Ti3Al (Pm-3n, No. 223) | DFT-r2SCAN | plasma frequency 2.42 eV | rms Fermi velocity 2.12 ×10⁵ m/s | resistivity times mean free path 18.7 ×10⁻¹⁶ Ω m² | spin polarisation of current 32 %
PdAuSb (I4mm) | DFT-r2SCAN | permittivity at 633 nm (ε1) -2.7 | permittivity at 633 nm (ε2) 20
NaPu2F9 (Cc, No. 9) | r2SCAN+U | magnetisation 0.57 T
MgSb3 (Cmcm, No. 63) | r2SCAN+rVV10 | permittivity at 633 nm (ε1) -9.6 | permittivity at 633 nm (ε2) 28
Bi3InO7 (C2221, No. 20) | r2SCAN + SOC | valence spin splitting 1 meV | conduction spin splitting 17 meV
SrFe(SeO4)2 (P-1, No. 2) | r2SCAN+U | field gradient Vzz (Se) -1.19 ×10²¹ V/m² | field gradient's asymmetry (Se) 0.68
SrRh6Ga12 (R-3m, No. 166) | DFT-r2SCAN | width of hyperbolic range 0.00 eV | mean interband ε2 from 800 to 2500 nm 36
Mg14HfCu (Amm2, No. 38) | DFT-r2SCAN | plasma frequency 3.54 eV | rms Fermi velocity 5.22 ×10⁵ m/s | resistivity times mean free path 22.3 ×10⁻¹⁶ Ω m² | lowest plasma frequency 2.71 eV | highest plasma frequency 3.98 eV | resistivity times mean free path along best axis 18.4 ×10⁻¹⁶ Ω m²